Simulation summary

Formula	Symmetry	System	Functional	Remark	Result
silver zinc oxide Ag₂ZnO₄	I4₁/a	n-type carriers	HSE06 with spin–orbit coupling	-	Seebeck coefficient at 900 K (doping 1e+18 per cm³) -830 μV/K; Seebeck coefficient at 900 K (doping 1e+19 per cm³) -631 μV/K; Seebeck coefficient at 900 K (doping 1e+20 per cm³) -433 μV/K; Seebeck coefficient at 900 K (doping 1e+21 per cm³) -230 μV/K
ordered Hf₀.₅Zr₀.₅O₂	Cmmm	n-type carriers	HSE06 with spin–orbit coupling	-	Seebeck coefficient at 900 K (doping 1e+18 per cm³) -762 μV/K; Seebeck coefficient at 900 K (doping 1e+19 per cm³) -564 μV/K; Seebeck coefficient at 900 K (doping 1e+20 per cm³) -367 μV/K; Seebeck coefficient at 900 K (doping 1e+21 per cm³) -187 μV/K
aluminum chloride AlCl₃	C2/m	n-type carriers	r2SCAN with spin–orbit coupling	-	Seebeck coefficient at 900 K (doping 1e+18 per cm³) -726 μV/K; Seebeck coefficient at 900 K (doping 1e+19 per cm³) -528 μV/K; Seebeck coefficient at 900 K (doping 1e+20 per cm³) -332 μV/K; Seebeck coefficient at 900 K (doping 1e+21 per cm³) -148 μV/K
Zn2SiTe4	I-42m	holes	HSE06 with spin–orbit coupling	-	Seebeck coefficient at 900 K (doping 1e+18 per cm³) 670 μV/K; Seebeck coefficient at 900 K (doping 1e+19 per cm³) 473 μV/K; Seebeck coefficient at 900 K (doping 1e+20 per cm³) 279 μV/K; Seebeck coefficient at 900 K (doping 1e+21 per cm³) 115 μV/K
tetragonal BaCu₂S₂	-	n-type carriers	HSE06 with spin–orbit coupling	-	Seebeck coefficient at 900 K (doping 1e+18 per cm³) -579 μV/K; Seebeck coefficient at 900 K (doping 1e+19 per cm³) -382 μV/K; Seebeck coefficient at 900 K (doping 1e+20 per cm³) -194 μV/K; Seebeck coefficient at 900 K (doping 1e+21 per cm³) -54 μV/K
silver mercury aluminum telluride AgHg₂AlTe₄	I4̄2m	n-type carriers	HSE06 with spin–orbit coupling	-	Seebeck coefficient at 900 K (doping 1e+18 per cm³) -321 μV/K; Seebeck coefficient at 900 K (doping 1e+19 per cm³) -163 μV/K; Seebeck coefficient at 900 K (doping 1e+20 per cm³) -100 μV/K
Cu₂GeSe₃	Cc	n-type carriers	r2SCAN with spin–orbit coupling	The undoped crystal's own electrons and holes change the coefficient by 10 μV/K or more up to 10¹⁸ per cm³ at 300 K, up to 10²⁰ at 600 K and up to 10²⁰ at 900 K, and the second set's often at heavier doping and lower temperature too. Those values hang on the gap, and on giving electrons and holes the same relaxation time. r2SCAN usually makes a gap too narrow. HSE06 gives these bands a gap of 0.42 eV	Seebeck coefficient at 900 K (doping 1e+18 per cm³) -27 μV/K; Seebeck coefficient at 900 K (doping 1e+19 per cm³) -40 μV/K; Seebeck coefficient at 900 K (doping 1e+20 per cm³) -125 μV/K; Seebeck coefficient at 900 K (doping 1e+21 per cm³) -88 μV/K
Ag2SnTe2S	Cmc21	holes	r2SCAN with spin–orbit coupling	The undoped crystal's own electrons and holes change the coefficient by 10 μV/K or more up to 10¹⁹ per cm³ at 300 K, up to 10²⁰ at 600 K and up to 10²⁰ at 900 K, and the second set's often at heavier doping and lower temperature too. Those values, of which some even have their sign reversed, hang on the gap, and on giving electrons and holes the same relaxation time. r2SCAN usually makes a gap too narrow. HSE06 gives these bands a gap of 0.52 eV	Seebeck coefficient at 900 K (doping 1e+18 per cm³) -84 μV/K; Seebeck coefficient at 900 K (doping 1e+19 per cm³) -50 μV/K; Seebeck coefficient at 900 K (doping 1e+20 per cm³) 197 μV/K; Seebeck coefficient at 900 K (doping 1e+21 per cm³) 116 μV/K